Simulation summary

* SrCu3Sn2 [C2/m, No. 12]: r2SCAN 450 nm reflectance 48 %, 550 nm reflectance 47 %, 633 nm reflectance 49 %, 650 nm reflectance 50 %
* Ba2Y3Se6 [C2/m]: r2SCAN+rVV10 450 nm reflectance 20 %, 550 nm reflectance 15 %, 633 nm reflectance 13 %, 650 nm reflectance 13 %
* Mg3Pd7 [C2/m, No. 12]: r2SCAN 450 nm reflectance 58 %, 550 nm reflectance 61 %, 633 nm reflectance 61 %, 650 nm reflectance 61 %
* Ba2Pd [Pnma, No. 62]: r2SCAN 450 nm reflectance 39 %, 550 nm reflectance 38 %, 633 nm reflectance 36 %, 650 nm reflectance 39 %
* BaBi2Sb [P4/mmm, No. 123]: r2SCAN+rVV10 450 nm reflectance 65 %, 550 nm reflectance 73 %, 633 nm reflectance 77 %, 650 nm reflectance 78 %
* Sr3Zn3Ga2 [Cmcm]: r2SCAN 450 nm reflectance 49 %, 550 nm reflectance 57 %, 633 nm reflectance 59 %, 650 nm reflectance 58 %
* Rh2Ga5 [C2/c]: r2SCAN 450 nm reflectance 52 %, 550 nm reflectance 54 %, 633 nm reflectance 57 %, 650 nm reflectance 57 %
* TiTcRhSn [F-43m, No. 216]: r2SCAN 450 nm reflectance 58 %, 550 nm reflectance 59 %, 633 nm reflectance 56 %, 650 nm reflectance 56 %
* La2AgAu3In4 [P-4m2, No. 115]: r2SCAN 450 nm reflectance 45 %, 550 nm reflectance 51 %, 633 nm reflectance 59 %, 650 nm reflectance 59 %
* CaPd8Pt4 [I4/mmm, No. 139]: r2SCAN 450 nm reflectance 60 %, 550 nm reflectance 63 %, 633 nm reflectance 67 %, 650 nm reflectance 68 %
* CaPtCuAl5 [Imm2, No. 44]: r2SCAN 450 nm reflectance 61 %, 550 nm reflectance 60 %, 633 nm reflectance 57 %, 650 nm reflectance 57 %
* MgTiCoPt [F-43m, No. 216]: r2SCAN 450 nm reflectance 57 %, 550 nm reflectance 58 %, 633 nm reflectance 54 %, 650 nm reflectance 54 %